Computed values

| crystal | system | method | remark | nuclear quadrupole coupling constant C_Q of ⁶⁷Zn [MHz] | η (EFG) |
|---|---|---|---|---|---|
| a-InGaZnO$_4$ | Zn atom (with a share of the trapped electrons; neighbours O at 1.99, 2.00 and 2.02 Å; nearest metal Ga at 2.44 Å; 1.86 Å from the defect) at an O vacancy holding one H (charge -1; as H on metal; the missing O was bonded to 3 In and 1 Ga; nearest metals Ga at 1.5 Å, Zn at 1.9 Å, Ga at 2.2 Å, Zn at 3.2 Å and Ga at 3.3 Å) | r²SCAN | such values missed their lab check; a learned potential made the glass; metals trap two of the electrons, and in HSE06 such forms are almost never as stable as charge +1 | -18.1 | 0.48 |